DFT results

Task: estimate the PET-MAD-S 1.6 (machine-learned potential) result for Ti$_{2}$WMoSi$_{4}$ in Pm (+1% biaxial strain in the (001) plane) (remark: doubtful: it relaxed to a cell whose proportions differ from the given one's by over 8%).
Answer: volume 14 Å^3/atom

Task: estimate the LDA result for Si7C in P-43m.
Answer: volume 17 Å^3/atom

Task: estimate the PET-OMat-S (machine-learned potential) result for Rb2Cu2Cl3Br3 in Cm.
Answer: volume 29 Å^3/atom

Q: What does PBEsol give for B$_{3}$NPAs in Cm (at 2.5 GPa)?
A: The volume is 10 Å^3/atom.